Computed values

crystal; space group; case; functional; result
Ca2Ir4ZnGa3; P-4m2; -; r2SCAN meta-GGA; average DOS within approximately ±0.4 eV of the Fermi level 0.360 states/eV per atom
NbMoN; P3m1; -; MS-PBEl; average DOS within approximately ±0.4 eV of the Fermi level 0.638 states/eV per atom
intermetallic RuAgSn4; Fmmm, No. 69; -; rMS-RPBEl; average DOS within approximately ±0.4 eV of the Fermi level 0.373 states/eV per atom
In2Ga3Sb5; F222; Ge substituting for Sb (next to 4 In and 2 Sb), 1 in 15; GGA-PBEsol; average DOS within approximately ±0.4 eV of the Fermi level 0.402 states/eV per atom
intermetallic NiIn6Bi2; P31m, No. 157; -; BEEF-vdW; average DOS within approximately ±0.4 eV of the Fermi level 0.467 states/eV per atom
intermetallic Ag12AlGa5; P-62m, No. 189; -; r2SCAN meta-GGA; "average DOS within approximately ±0.4 eV of the Fermi level 0.300 states/eV per atom; energy relative to the composition-weighted average of Ag2Al and Ag2Ga in their P-62m forms -0.265 meV atom⁻¹"
ordered InAs0.375Sb0.625; P-1, No. 2; Te at the Sb position (TeSb) (site 3 of 3), doped with 20% tellurium; HISS+SOC; average DOS within approximately ±0.4 eV of the Fermi level 0.369 states/eV per atom
La2SnGe2; P4/mbm; neutral La-on-Sn antisite, 30-atom cell; HSE06 hybrid DFT; average DOS within approximately ±0.4 eV of the Fermi level 0.409 states/eV per atom
intermetallic Hf2CoCu3Al2; P3m1, No. 156; neutral Al antisite on the Cu site (AlCu) (next to 3 Al, 1 Co, 3 Cu and 4 Hf), 32-atom simulation cell; HSE06 hybrid DFT; average DOS within approximately ±0.4 eV of the Fermi level 0.313 states/eV per atom
intermetallic YV6Sn6; P6/mmm, No. 191; -; DFT-LDA; average DOS within approximately ±0.4 eV of the Fermi level 0.681 states/eV per atom
Zr12ON3; P312, No. 149; -; r2SCAN meta-GGA; "average DOS within approximately ±0.4 eV of the Fermi level 0.708 states/eV per atom; energy relative to the composition-weighted average of Zr3O and Zr3N in their P-31c forms -0.266 meV atom⁻¹"
intermetallic Ag8CuIn5; P3m1, No. 156; Pt at the Ag position (PtAg) (site 2 of 8), doped with 12.5% platinum; GGA-PBEsol; average DOS within approximately ±0.4 eV of the Fermi level 0.342 states/eV per atom